DFT results

When the reaction Co(tmeda)Cl2* → Co(CH3N(CH2)CH2CH2N(CH3)CH3)Cl2* + H* on Co/Si-terminated CoSi2(110) (tmeda: tetramethylethylenediamine) is calculated with harmonic transition-state theory on rev-vdW-DF2 (remark: this method missed its lab check on barriers), the log10 of the forward rate constant in s⁻¹ (200 °C) is 1.2, the log10 of the forward rate constant in s⁻¹ (300 °C) is 3.2, the log10 of the forward rate constant in s⁻¹ (400 °C) is 4.6, the log10 of the backward rate constant in s⁻¹ (300 °C, per site at unit coverages) is -1.1 and the log10 of the reaction probability per collision from the gas (300 °C) is 0.0.

We ran harmonic transition-state theory on optB88-vdW//rev-vdW-DF2 on the reaction TaH3Cp2* + H* → TaH2Cp2* + H2* on N-terminated ε-TaN(10-11) (remark: the same calculation in rev-vdW-DF2 missed its lab check on barriers; an adsorbate's ring lies on the surface, and has nearly left its metal; the barrier may be far too high, as the path may not begin at the reactant's lowest pose; no saddle, and the path may rise further; a reactant or product has no intact minimum) and found that its log10 of the forward rate constant in s⁻¹ (200 °C, per site at unit coverages) is -16.0, its log10 of the forward rate constant in s⁻¹ (300 °C, per site at unit coverages) is -10.6 and its log10 of the forward rate constant in s⁻¹ (400 °C, per site at unit coverages) is -6.8.

When the reaction Cu(hfac)(vtms)* → Cu(CF3C(O)CC(CF3)O)(vtms)* + H* on Al-terminated θ-CuAl2(001) precovered with 1.6 CH3CH(CH2)CH3 per nm² (1.83 nm² cell, hfac: hexafluoroacetylacetonate, vtms: vinyltrimethylsilane, SiC5H12) is calculated with harmonic transition-state theory on RPBE//rev-vdW-DF2 (remark: the layer has a lower arrangement that the search missed; may be too fast, as any rise to the separated fragments isn't counted), the log10 of the forward rate constant in s⁻¹ (200 °C) is -13.2, the log10 of the forward rate constant in s⁻¹ (300 °C) is -8.5, the log10 of the forward rate constant in s⁻¹ (400 °C) is -5.2 and the log10 of the reaction probability per collision from the gas (300 °C, if the layer doesn't block it) is -19.5.

When the reaction Al(CH3)I* → AlI* + CH3* on Al-terminated D0₂₃-ZrAl3(110) is calculated with harmonic transition-state theory on RPBE//rev-vdW-DF2, the log10 of the forward rate constant in s⁻¹ (200 °C) is 8.1, the log10 of the forward rate constant in s⁻¹ (300 °C) is 8.8, the log10 of the forward rate constant in s⁻¹ (400 °C) is 9.3 and the log10 of the backward rate constant in s⁻¹ (300 °C, per site at unit coverages) is 11.0.

We ran harmonic transition-state theory on rev-vdW-DF2 on 1,5-cyclooctadiene* + O* → cyclo[CCH2CH2CHCHCH2CH2CH]* + OH* over Rh(100) (cod: 1,5-cyclooctadiene) (remark: this method missed its lab check on barriers) and found that its log10 of the forward rate constant in s⁻¹ (200 °C, per site at unit coverages) is 4.2, its log10 of the forward rate constant in s⁻¹ (300 °C, per site at unit coverages) is 5.7, its log10 of the forward rate constant in s⁻¹ (400 °C, per site at unit coverages) is 6.7 and its log10 of the backward rate constant in s⁻¹ (300 °C, per site at unit coverages) is 2.6.

When the reaction Ti(CH3)Cp2* → TiCp2* + CH3* on Si/Ti-terminated C54-TiSi2(131) (axes a < b < c) is calculated with harmonic transition-state theory on rev-vdW-DF2 (remark: this method missed its lab check on barriers; an adsorbate's ring lies on the surface, and has nearly left its metal), the log10 of the forward rate constant in s⁻¹ (200 °C) is 6.4, the log10 of the forward rate constant in s⁻¹ (300 °C) is 7.6, the log10 of the forward rate constant in s⁻¹ (400 °C) is 8.4 and the log10 of the backward rate constant in s⁻¹ (300 °C, per site at unit coverages) is 1.4.

When the conversion of cyclo[CH(SiH3)CHCHCHCH]* to cyclo[CH(SiH2)CHCHCHCH]* plus H* on the (210)-oriented, Si-terminated HfSi slab (axes b < c < a) is calculated with harmonic transition-state theory on optB88-vdW//rev-vdW-DF2 (remark: the same calculation in rev-vdW-DF2 missed its lab check on barriers; the saddle has no imaginary mode on a rigid slab), the log10 of the forward rate constant in s⁻¹ (200 °C) is 9.3, the log10 of the forward rate constant in s⁻¹ (300 °C) is 9.8, the log10 of the forward rate constant in s⁻¹ (400 °C) is 10.2, the log10 of the backward rate constant in s⁻¹ (300 °C, per site at unit coverages) is 11.6 and the log10 of the reaction probability per collision from the gas (300 °C) is 0.0.

We ran harmonic transition-state theory on RPBE//rev-vdW-DF2 on Al(C2H5)F(ads) → Al(C2H5)(ads) + F(ads) on Al-terminated NiAl(100) and found that its log10 of the forward rate constant in s⁻¹ (200 °C) is 9.4, its log10 of the forward rate constant in s⁻¹ (300 °C) is 10.0, its log10 of the forward rate constant in s⁻¹ (400 °C) is 10.5 and its log10 of the backward rate constant in s⁻¹ (300 °C, per site at unit coverages) is 5.1.

When the reaction Ru(C6H6)(chd)* → Ru(chd)* + C6H6* on Ru(0001) precovered with 7.5 CO per nm² (1.59 nm² cell, chd: 1,3-cyclohexadiene) is calculated with harmonic transition-state theory on RPBE//rev-vdW-DF2 (remark: the path may rise further; only an estimate, as no saddle converged; may be too fast, as any rise to the separated fragments isn't counted; the reactant is unbound in this method, so this means little), the log10 of the forward rate constant in s⁻¹ (200 °C) is 1.1, the log10 of the forward rate constant in s⁻¹ (300 °C) is 3.0 and the log10 of the forward rate constant in s⁻¹ (400 °C) is 4.4.

When the reaction SiH3CH3* → CH3* + SiH3* on Si-terminated IrSi(011) (axes b < a < c) precovered with 2.5 CH2CHCH2 per nm² (cell cross-section 1.57 nm^2) is calculated with harmonic transition-state theory on RPBE//rev-vdW-DF2 (remark: the reactant is unbound in this method, so this means little), the log10 of the forward rate constant in s⁻¹ (200 °C) is -16.6, the log10 of the forward rate constant in s⁻¹ (300 °C) is -11.7 and the log10 of the forward rate constant in s⁻¹ (400 °C) is -8.3.

When the decomposition of chemisorbed or physisorbed Ru(C2H5)F4 to surface-bound Ru(C2H4)F4 and H on Al/Ru-terminated RuAl(110) is calculated with harmonic transition-state theory on RPBE//rev-vdW-DF2, the log10 of the forward rate constant in s⁻¹ (200 °C) is -0.1, the log10 of the forward rate constant in s⁻¹ (300 °C) is 2.1, the log10 of the forward rate constant in s⁻¹ (400 °C) is 3.7 and the log10 of the backward rate constant in s⁻¹ (300 °C, per site at unit coverages) is -0.8.

When NH* → H* + N* on NH-precovered Mo(321) (14.4 NH/nm²) (cell cross-section 1.11 nm^2) is calculated with harmonic transition-state theory on rev-vdW-DF2 (remark: this method missed its lab check on clean surfaces' barriers; the layer rearranges into a higher form than its reference, and a lower one may exist; the search may have missed a lower arrangement of the layer), the log10 of the forward rate constant in s⁻¹ (200 °C) is 4.7, the log10 of the forward rate constant in s⁻¹ (300 °C) is 6.1, the log10 of the forward rate constant in s⁻¹ (400 °C) is 7.1 and the log10 of the backward rate constant in s⁻¹ (300 °C, per site at unit coverages) is 1.2.

When Ir(1,5-cyclooctadiene)* + O* → Ir* + cyclo[CH(O)CH2CH2CHCHCH2CH2CH]* on the Ir(100) surface (cod: 1,5-cyclooctadiene) is calculated with harmonic transition-state theory on r²SCAN+rVV10//rev-vdW-DF2 (remark: the same calculation in rev-vdW-DF2 missed its lab check on barriers; only an estimate, as no saddle converged), the log10 of the forward rate constant in s⁻¹ (200 °C, per site at unit coverages) is -14.5, the log10 of the forward rate constant in s⁻¹ (300 °C, per site at unit coverages) is -9.8, the log10 of the forward rate constant in s⁻¹ (400 °C, per site at unit coverages) is -6.6 and the log10 of the backward rate constant in s⁻¹ (300 °C, per site at unit coverages) is -1.6.

We ran harmonic transition-state theory on optB88-vdW//rev-vdW-DF2 on the reaction Mo(CH3NCH2)(N(CH3)2)* → Mo(N(CH3)2)* + CH3NCH2* on Si-terminated Mo5Si3(110) (remark: the same calculation in rev-vdW-DF2 missed its lab check on barriers) and found that its log10 of the forward rate constant in s⁻¹ (200 °C) is 2.3, its log10 of the forward rate constant in s⁻¹ (300 °C) is 4.2, its log10 of the forward rate constant in s⁻¹ (400 °C) is 5.6 and its log10 of the backward rate constant in s⁻¹ (300 °C, per site at unit coverages) is 2.4.

We ran harmonic transition-state theory on RPBE//rev-vdW-DF2 on Al(C2H5)Cl* → AlCl* + C2H5* on the Al/Cu-terminated η2-CuAl(001) surface, indexed with b < c < a and found that its log10 of the forward rate constant in s⁻¹ (200 °C) is 5.6, its log10 of the forward rate constant in s⁻¹ (300 °C) is 6.8, its log10 of the forward rate constant in s⁻¹ (400 °C) is 7.6 and its log10 of the backward rate constant in s⁻¹ (300 °C, per site at unit coverages) is 8.3.

When *CCHCHCHCCHCHC → *CCHCHCCCHCHC + *H over Pt(111) is calculated with harmonic transition-state theory on optB88-vdW//rev-vdW-DF2 (remark: the same calculation in rev-vdW-DF2 missed its lab check on barriers), the log10 of the forward rate constant in s⁻¹ (200 °C) is 7.5, the log10 of the forward rate constant in s⁻¹ (300 °C) is 8.6, the log10 of the forward rate constant in s⁻¹ (400 °C) is 9.3 and the log10 of the backward rate constant in s⁻¹ (300 °C, per site at unit coverages) is 6.8.

We ran harmonic transition-state theory on r²SCAN+rVV10//rev-vdW-DF2 on the reaction MoH2Cp2* → MoHCp2* + H* on Si-terminated tetragonal MoSi2(112) precovered with 4.8 I per nm² (cell cross-section 1.65 nm^2) (remark: the same calculation in rev-vdW-DF2 missed its lab check on clean surfaces' barriers; the surface itself rearranges; the layer rearranges into a higher form than its reference, and a lower one may exist; may be too fast, as any rise to the separated fragments isn't counted) and found that its log10 of the forward rate constant in s⁻¹ (200 °C) is 6.3, its log10 of the forward rate constant in s⁻¹ (300 °C) is 7.4 and its log10 of the forward rate constant in s⁻¹ (400 °C) is 8.2.

We ran harmonic transition-state theory on r²SCAN+rVV10//rev-vdW-DF2 on adsorbed SiH3Cl → adsorbed SiH3 + adsorbed Cl on Ni/Si-terminated NiSi(111) bearing 1.3 iPr-amd ligands per nm² (1.54 nm² cell, iPr-amd: N,N'-diisopropylacetamidinate) (remark: the same calculation in rev-vdW-DF2 missed its lab check on clean surfaces' barriers; an adsorbed state may be short-lived; only an estimate, as no saddle converged) and found that its log10 of the forward rate constant in s⁻¹ (200 °C) is 11.8, its log10 of the forward rate constant in s⁻¹ (300 °C) is 11.7 and its log10 of the forward rate constant in s⁻¹ (400 °C) is 11.7.

When the reaction NiCp(NO)* → Ni(Cp)* + NO* on Ni-terminated δ-Ni2Si(100) (axes b < a < c) precovered with 4.8 I per nm² (cell cross-section 1.05 nm^2) is calculated with harmonic transition-state theory on RPBE//rev-vdW-DF2 (remark: no saddle was found on the path; may be too fast, as any rise to the separated fragments isn't counted; the reactant is unbound in this method, so this means little), the log10 of the forward rate constant in s⁻¹ (200 °C) is 11.4, the log10 of the forward rate constant in s⁻¹ (300 °C) is 11.9 and the log10 of the forward rate constant in s⁻¹ (400 °C) is 12.2.

When NiCl2(a) → NiCl(a) + Cl(a) on Si-terminated NiSi2(111) predosed to a coverage of 7.8 H atoms/nm² (cell cross-section 1.15 nm^2) is calculated with harmonic transition-state theory on RPBE//rev-vdW-DF2 (remark: the layer rearranges into a higher form than its reference, and a lower one may exist; it may split as it lands), the log10 of the forward rate constant in s⁻¹ (200 °C) is 7.3, the log10 of the forward rate constant in s⁻¹ (300 °C) is 8.2 and the log10 of the forward rate constant in s⁻¹ (400 °C) is 8.8.

When *Al(CH3)2Cl + *NiCl2 → *Al(CH3)2Cl2 + *NiCl on Al-terminated Ni2Al3(10-11) is calculated with harmonic transition-state theory on optB88-vdW//rev-vdW-DF2 (remark: the same calculation in rev-vdW-DF2 missed its lab check on barriers; a lower path, on which other bonds change too, may exist), the log10 of the forward rate constant in s⁻¹ (200 °C, per site at unit coverages) is 3.7, the log10 of the forward rate constant in s⁻¹ (300 °C, per site at unit coverages) is 5.3, the log10 of the forward rate constant in s⁻¹ (400 °C, per site at unit coverages) is 6.4 and the log10 of the backward rate constant in s⁻¹ (300 °C, per site at unit coverages) is 4.8.

When MoBr4* + H* → MoBr3* + HBr* at the Si-terminated (110) facet of Mo3Si with 14.8 H per nm² already preadsorbed (cell cross-section 1.35 nm^2) is calculated with harmonic transition-state theory on r²SCAN+rVV10//rev-vdW-DF2 (remark: the same calculation in rev-vdW-DF2 missed its lab check on clean surfaces' barriers; the layer rearranges into a higher form than its reference, and a lower one may exist; an adsorbed state may be short-lived; the barrier may be too high, as the path starts above the reactants' lowest state; may be too fast, as any rise to the separated fragments isn't counted), the log10 of the forward rate constant in s⁻¹ (200 °C, per site at unit coverages) is -9.1, the log10 of the forward rate constant in s⁻¹ (300 °C, per site at unit coverages) is -5.2 and the log10 of the forward rate constant in s⁻¹ (400 °C, per site at unit coverages) is -2.4.

We ran harmonic transition-state theory on rev-vdW-DF2 on the reaction ZrBr* → Zr* + Br* on Si-terminated ZrSi2(021) (axes c < a < b) (remark: this method missed its lab check on barriers) and found that its log10 of the forward rate constant in s⁻¹ (200 °C) is 0.6, its log10 of the forward rate constant in s⁻¹ (300 °C) is 2.6, its log10 of the forward rate constant in s⁻¹ (400 °C) is 4.1 and its log10 of the backward rate constant in s⁻¹ (300 °C, per site at unit coverages) is 8.0.